First-principles data

According to r2SCAN+rVV10, K2AgGaAs2 (space group Ibam) (temperature: 300) has a maximum directional lattice thermal conductivity at 300 K from the Boltzmann transport equation with r2SCAN of 1.05 W/mK, a r2SCAN-BTE orientationally averaged lattice thermal conductivity at 300 K in the isotopically pure limit of 0.85 W/mK, a four-phonon scattering fraction for heat-carrying modes at 300 K from the Boltzmann transport equation with r2SCAN of 12.0 %, a MFP below which phonons contribute 50% of κ_lat at 300 K (r²SCAN, BTE) of 20.2 nm, a lattice thermal conductivity along the a axis at 300 K from the Boltzmann transport equation with r2SCAN of 0.76 W/mK and a phonon thermal conductivity along b at 300 K from r²SCAN Boltzmann transport calculations of 0.73 W/mK. At the DFT-r2SCAN level, Pt3Ga7 (space group Im-3m) shows an Allen-Dynes logarithmic average frequency ω_ln calculated with the r2SCAN functional of 12.2 meV, an electron–phonon coupling constant times mean square phonon energy in r2SCAN of 76 meV² and a depairing current density J_d of the defect-free crystal of 0.00 MA/cm². At the DFT-PBEsol level, a CaLaAg2O4(211) slab (space group P4/mmm) (remark: perhaps lowered by a distortion) shows a γ_surf of 0.47 J/m². According to DFT-PBEsol, Mg5Zr2Sb4 (space group P-4m2) has a bulk elastic modulus of 57 GPa. At the DFT-HSE06 level, GeSiB38As38 (space group P1) shows a calculated bandgap of 1.57 eV. According to DFT-r2SCAN, BeB4S7 (space group C2) has an average volume per atom of 14.1 A^3/atom. According to Boltzmann equation in r2SCAN+rVV10, KAg3Sn4Ge3Si3As12 (space group P1) has an off-diagonal share of the lattice thermal conductivity at 300 K from r2SCAN Boltzmann transport of 19.37 %, a max-to-min anisotropy ratio of the phonon thermal conductivity at 300 K from r²SCAN BTE calculations of 1.18, a lattice contribution to the thermal conductivity along the least conducting axis at 300 K, calculated by solving the BTE with the r²SCAN functional of 0.77 W/mK, a r2SCAN BTE mode-averaged phonon linewidth normalized by frequency at 300 K of 1.71 % and a r2SCAN BTE lattice thermal conductivity at 300 K, averaged over x, y and z of 0.82 W/mK. According to r2SCAN+rVV10, ordered Mg0.25Cd0.75Sb2 (space group C222) has a mass density of 5.93 g/cc, an E_hull (compound itself excluded from the hull) of 25 meV per atom and a cohesive energy (E_coh) of 2.41 eV per atom.